DFT results

RPBE + harmonic transition-state theory on rescaled r2SCAN geometries and vibrations gives N_i diffusion in rhodium (Fm-3m) (under 1 bar each of NH3 and H2, as if the solution stayed dilute and no compound formed) (remark: the same calculation in r2SCAN missed its lab check on diffusivities) a log10 of the permeability in atoms/(m s) (100 °C) of -25.0, a log10 of the permeability in atoms/(m s) (400 °C) of -3.2 and a log10 of the permeability in atoms/(m s) (800 °C) of 7.1. r2SCAN + harmonic transition-state theory predicts that B migration by the interstitial mechanism in TiSi (Pnma) (in the fastest direction, along [010], under 1 bar each of B2H6 and H2, as if the solution stayed dilute and no compound formed) (remark: not checked against measurements) has a log10 of the permeability in atoms/(m s) (100 °C) of -14.4 and a log10 of the permeability in atoms/(m s) (400 °C) of 4.1. r2SCAN + harmonic transition-state theory gives C_i diffusion in purple plague (Fm-3m) (under 1 bar each of CH4 and H2, as if the solution stayed dilute and no compound formed) (remark: not checked against measurements) a log10 of the permeability in atoms/(m s) (100 °C) of -39.5, a log10 of the permeability in atoms/(m s) (400 °C) of -9.1 and a log10 of the permeability in atoms/(m s) (800 °C) of 5.2. r2SCAN+rVV10 + harmonic transition-state theory on rescaled r2SCAN geometries and vibrations predicts that Cl migration by the interstitial mechanism in OsAl (Pm-3m) (under 1 bar of Cl2, as if the solution stayed dilute and no compound formed) (remark: not checked against measurements; the small cell strains the saddle, raising its energy; the barrier differs much at the rougher settings that chose the path) has a log10 of the permeability in atoms/(m s) (100 °C) of -75.9, a log10 of the permeability in atoms/(m s) (400 °C) of -34.2 and a log10 of the permeability in atoms/(m s) (800 °C) of -14.8. PBEsol + harmonic transition-state theory on rescaled r2SCAN geometries and vibrations predicts that O_i diffusion in rhodium aluminide (Pm-3m) (under 1 bar each of H2O and H2, as if the solution stayed dilute and no compound formed) (remark: not checked against measurements) has a log10 of the permeability in atoms/(m s) (100 °C) of -19.4, a log10 of the permeability in atoms/(m s) (400 °C) of -1.6 and a log10 of the permeability in atoms/(m s) (800 °C) of 6.9. r2SCAN + harmonic transition-state theory predicts that Cl_i diffusion in iridium (Fm-3m) (under 1 bar of Cl2, as if the solution stayed dilute and no compound formed) (remark: not checked against measurements; the small cell strains the interstitial, raising its energy; the small cell strains the saddle, raising its energy) has a log10 of the permeability in atoms/(m s) (100 °C) of -123.1, a log10 of the permeability in atoms/(m s) (400 °C) of -60.5 and a log10 of the permeability in atoms/(m s) (800 °C) of -31.4. r2SCAN + harmonic transition-state theory gives I migration by the interstitial mechanism in Cu (Fm-3m) (at rest I takes a site of Cu and pushes that atom out, under 1 bar of I2, as if the solution stayed dilute and no compound formed) (remark: not checked against measurements; the small cell strains the interstitial, raising its energy; the small cell strains the saddle, raising its energy) a log10 of the permeability in atoms/(m s) (100 °C) of -80.5, a log10 of the permeability in atoms/(m s) (400 °C) of -36.6 and a log10 of the permeability in atoms/(m s) (800 °C) of -16.2. RPBE + harmonic transition-state theory on rescaled r2SCAN geometries and vibrations gives O migration by the interstitial mechanism in Mo3Al (Pm-3n) (under 1 bar of O2, as if the solution stayed dilute and no compound formed) (remark: not checked against measurements) a log10 of the permeability in atoms/(m s) (100 °C) of 7.2, a log10 of the permeability in atoms/(m s) (400 °C) of 12.1 and a log10 of the permeability in atoms/(m s) (800 °C) of 14.4. r2SCAN+rVV10 + harmonic transition-state theory on rescaled r2SCAN geometries and vibrations gives B_i diffusion in platinum (Fm-3m) (under 1 bar each of B2H6 and H2, as if the solution stayed dilute and no compound formed) (remark: the same calculation in r2SCAN missed its lab check on diffusivities; run without spin, though r2SCAN would give the crystal moments; beyond the dilute limit, so only a formal value) a log10 of the permeability in atoms/(m s) (100 °C) of 16.9, a log10 of the permeability in atoms/(m s) (400 °C) of 21.8 and a log10 of the permeability in atoms/(m s) (800 °C) of 24.2. RPBE + harmonic transition-state theory on rescaled r2SCAN geometries and vibrations predicts that N_i diffusion in aluminum (Fm-3m) (under 1 bar of N2, as if the solution stayed dilute and no compound formed) (remark: the same calculation in r2SCAN missed its lab check on diffusivities; beyond the dilute limit, so only a formal value) has a log10 of the permeability in atoms/(m s) (100 °C) of 10.7 and a log10 of the permeability in atoms/(m s) (400 °C) of 14.2. r2SCAN + harmonic transition-state theory predicts that C_i diffusion in tungsten (Im-3m) (under 1 bar each of CH4 and H2, as if the solution stayed dilute and no compound formed) (remark: this method missed its lab check on diffusivities) has a log10 of the permeability in atoms/(m s) (100 °C) of -34.2, a log10 of the permeability in atoms/(m s) (400 °C) of -6.6 and a log10 of the permeability in atoms/(m s) (800 °C) of 6.5. RPBE + harmonic transition-state theory on rescaled r2SCAN geometries and vibrations predicts that O_i diffusion in osmium (P63/mmc) (in the fastest direction, along [001], under 1 bar each of H2O and H2, as if the solution stayed dilute and no compound formed) (remark: the same calculation in r2SCAN missed its lab check on diffusivities; reaching this path from the most stable site may cost more) has a log10 of the permeability in atoms/(m s) (100 °C) of -68.0, a log10 of the permeability in atoms/(m s) (400 °C) of -28.8 and a log10 of the permeability in atoms/(m s) (800 °C) of -10.5.